Computed values

crystal & symmetry & case & method & remark & result \\
\hline
Pt-Al compound PtAl & P2$_1$3, cubic & self-supporting film (orientation (100), thickness 1.22 nm), 10-layer slab, both surfaces Al/Pt-terminated, cut 0.92 Å above the underlying Al/Pt layer, 4.2 H atoms/nm² ordered on the upper surface only, T = 300 K, transport along the lower-conductance in-plane <100> direction, atomic-sphere projection & r²SCAN & - & share of the ballistic conductance (on the adsorbed H) 0.9 %; share of the ballistic conductance (layer 1 from the top, Al/Pt) 10.8 %; share of the ballistic conductance (layer 2 from the top, Al/Pt) 12.1 %; share of the ballistic conductance (layer 3 from the top, Al/Pt) 8.9 %; share of the ballistic conductance (layer 4 from the top, Al/Pt) 10.0 %; share of the ballistic conductance (layer 5 from the top, Al/Pt) 8.1 % \\
PdSi (palladium silicide) & Pnma, orthorhombic & self-supporting film (orientation (001), thickness 1.84 nm), 24-atomic-layer slab, Si-terminated on both sides, unrelaxed spacing of 0.73 Å to the subsurface Pd layer, T = 300 K, transport along [010], projected onto atomic spheres & r²SCAN & - & share of the ballistic conductance (layer 1 from the top, Si) 4.4 %; share of the ballistic conductance (layer 2 from the top, Pd) 7.3 %; share of the ballistic conductance (layer 3 from the top, Pd) 5.8 %; share of the ballistic conductance (layer 4 from the top, Si) 2.2 %; share of the ballistic conductance (layer 5 from the top, Si) 2.0 %; share of the ballistic conductance (layer 6 from the top, Pd) 5.5 % \\
VSi$_2$ (vanadium silicide) & P6$_2$22, hexagonal & suspended 0.97 nm diameter [2$\bar{1}$$\bar{1}$0]-oriented nanowire, periodic V$_9$Si$_{18}$ cell of 27 atoms, current parallel to the wire at 300 K, weighted by atomic-sphere projections & r²SCAN & partly reconstructed from the ideal cut; magnetic here, unlike the bulk, perhaps spuriously & share of the ballistic conductance (on the undercoordinated atoms) 73.0 % \\
Ru-Al compound Ru$_2$Al$_3$ & I4/mmm, tetragonal & suspended 1.21 nm diameter [110]-oriented nanowire, periodic Al$_{22}$Ru$_{15}$ cell of 37 atoms, current parallel to the wire at 300 K, weighted by atomic-sphere projections & r²SCAN & magnetic here, unlike the bulk, perhaps spuriously; functionals differ widely on its moments & share of the ballistic conductance (on the undercoordinated atoms) 90.0 % \\